Calculated properties

## 2H-carborundum (P6$_3$mc), initially wurtzite
vdW-DF-cx results
remark: doubtful: it includes the strain energy of another functional's geometry
structural energy difference relative to the P3m1 form: 4.19 meV atom⁻¹